Simulation summary

PdZrAs (P63/mmc, hexagonal), Au-on-Pd substitution (Au(Pd)), sublattice concentration 1/12 by optB88-vdW -> computed HOMO-LUMO gap 0.000 eV
Ga2Al3N4P (I-4m2), Si substituting for N (next to 4 Al), 1 in 20 by r2SCAN+D3(BJ)-ATM -> computed HOMO-LUMO gap 0.000 eV
MoSTe (P-6m2, hexagonal), Sb-on-Te substitution (Sb(Te)), sublattice concentration 1/8 by optB88-vdW -> computed HOMO-LUMO gap 0.000 eV
Ag3AsS4 (Pmn21, orthorhombic) by HSE06 hybrid DFT -> computed HOMO-LUMO gap 1.564 eV
Nb4AsP3 (Pc, monoclinic), neutral P on the As site (P(As)), 32-atom supercell by HSEsol+SOC (remark: doubtful) -> computed HOMO-LUMO gap 0.315 eV
Cs5Br3I2 (C2/m, monoclinic), S-on-I substitution (S(I)), sublattice concentration 1/6 by DD-r2SCANH -> computed HOMO-LUMO gap 4.427 eV, total magnetization of the cell 1 Bohr magnetons, maximum spin magnetic moment on a single atom 0.513 Bohr magnetons
Sn2Pb3S4Se (Imm2, orthorhombic) by DFT-LDA -> computed HOMO-LUMO gap 0.107 eV
413 MAX phase AlTi4N3, P-on-N substitution (P(N)) (site 2 of 2), 4.17% P doping by r2SCAN+D3(BJ) -> computed HOMO-LUMO gap 0.000 eV
Cd2SnO4 (Pbam), Be substituting for Sn, 1 in 4 by HSE06 hybrid DFT -> computed HOMO-LUMO gap 0.968 eV, total magnetization of the cell 0.000 Bohr magnetons, maximum spin magnetic moment on a single atom 0.594 Bohr magnetons
GeSi5 (P2/c, monoclinic), neutral Si monovacancy (V(Si)) (site 2 of 3), 48-atom supercell by DFT (PBEsol) -> computed HOMO-LUMO gap 0.000 eV
orthorhombic MgGeN2 (Pna21, orthorhombic), Be-on-Ge substitution (Be(Ge)), sublattice concentration 1/8 by r2SCAN50 -> computed HOMO-LUMO gap 3.777 eV, total magnetization of the cell 2 Bohr magnetons, maximum spin magnetic moment on a single atom 0.532 Bohr magnetons
AlIn7As8 (R3m, rhombohedral) by DFT-LDA -> computed HOMO-LUMO gap 0.000 eV
Cu2HgSnTe4 (I-42m), Se substituting for Te, 1 in 16 by r2SCAN meta-GGA -> computed HOMO-LUMO gap 0.000 eV
MoWSTe3 (P3m1, trigonal), neutral W monovacancy (V(W)) (next to 3 S and 3 Te), 48-atom supercell by HSE06 hybrid DFT -> computed HOMO-LUMO gap 0.097 eV
InTi3N (Pm-3m, cubic), Ge-on-In substitution (Ge(In)), 12.5% Ge doping by r2SCAN meta-GGA -> computed HOMO-LUMO gap 0.000 eV
Bi2Ca3Sb (P-31m, trigonal), neutral Sb self-interstitial (Sb(i)), 36-atom supercell by r2SCAN meta-GGA -> computed HOMO-LUMO gap 0.000 eV
SnSi2 (P2/m), neutral Si vacancy (site 4 of 4), 24-atom cell by HSE06 hybrid DFT -> computed HOMO-LUMO gap 0.000 eV
In5As2Sb3 (Cm, monoclinic), Sn-on-Sb substitution (Sn(Sb)) (site 2 of 3), sublattice concentration 1/9 by r2SCAN meta-GGA -> computed HOMO-LUMO gap 0.000 eV
Ga4InAs5 (Cm, monoclinic) by DFT (PBEsol) -> computed HOMO-LUMO gap 0.170 eV, computed widest band gap in the vicinity of the Fermi level 0.267 eV; vs lab value: Ga0.8In0.2As (alloy, F-43m): band gap = 1.13 eV (film, 300 K, direct, epitaxial single crystal on (100) GaAs, n = 1e17 to 1e18 cm-3, electroreflectance)
chalcopyrite InAgTe2, Gd-on-Ag substitution (Gd(Ag)), sublattice concentration 1/8 by DFT (PBEsol) -> computed HOMO-LUMO gap 0.000 eV
AuPO4 (C2/c, monoclinic), Se-on-O substitution (Se(O)) (site 2 of 2), 6.25% Se doping by DSH -> computed HOMO-LUMO gap 3.380 eV
RbKSn2Bi2 (P3m1), Te substituting for Bi (site 2 of 2), 1 in 8 by r2SCAN meta-GGA -> computed HOMO-LUMO gap 0.000 eV, computed widest band gap in the vicinity of the Fermi level 0.204 eV
Bi2MgO6 (P42/mnm, tetragonal) by optB88-vdW (remark: doubtful: the k-points may have missed a band edge, or a crossing of bands) -> computed HOMO-LUMO gap 0.042 eV
Ga2Al4P3As3 (Pm), Sn substituting for As (site 3 of 3), 1 in 6 by B3LYP -> computed HOMO-LUMO gap 0.000 eV